DFT results

zinc blende gallium(III) arsenide (No. 216), substitutional Zn on the Ga site paired with substitutional O on the As site (Zn_Ga–O_As); r²SCAN (remark: the host may rearrange around O_As–Zn_Ga(-2); at or just beyond a band edge in HSE06); (0/2-) thermodynamic transition level above the valence band edge 1.13 eV
GeO2, F migration by the interstitial mechanism, rutile, charge -1; r²SCAN (remark: this method missed its lab check); migration energy Em parallel to [0 0 1] 0.10 eV